Calculated properties

Rb2Al2PbSn (P4mm, tetragonal) | r²SCAN | length of lattice vector a: 4.682 Å | c lattice constant: 9.024 Å | density ρ: 4.623 g/cm^3 | mean nearest-neighbour (NN) spacing: 3.113 Å | distance from aluminum to the closest atom in its first coordination shell: 2.856 Å | d_max from Al to its first coordination shell: 2.910 Å
Pb3Te2Br2 (C2/m, monoclinic) | GGA-PBEsol | E_onset (α = 10 μm⁻¹): 1.689 eV | R at 589 nm: 48.75 % | index of refraction at 589 nm: 4.862 | extinction coefficient κ (λ = 589 nm): 1.893 | index of refraction at 193 nm: 1.133 | extinction coefficient κ (λ = 193 nm): 1.177
anti-ThCr2Si2-type Gd2BiO2, (001) in-plane biaxial strain of +2% | CHGNet 0.3.0 (machine-learned potential) | strain energy per atom: 6.639 meV atom⁻¹ | mean biaxial stress (tension positive): 2.389 GPa
NaCaPbNbO6 (F-43m, cubic), lattice parameters set to NaSrPbNbO6 values | GGA-PBEsol | electron band mass: 0.30 m_e
W2AlInS8 (C2/m, monoclinic), C2/m ordered phase, 0% dissimilar pairs | r²SCAN | heat of formation: -0.66 eV per atom
Rb2GeClBr5 (I4mm, tetragonal) | HSE | heat of formation: -1.28 eV per atom
Ta2TiSi2C5 (P3m1, trigonal), P3m1 ordered phase, 20% dissimilar pairs | r²SCAN | calculated electronic band gap: 0.00 eV
Ca2CdPBi (Cmc21, orthorhombic) | r²SCAN | cell volume per atom: 27.1 Å³/atom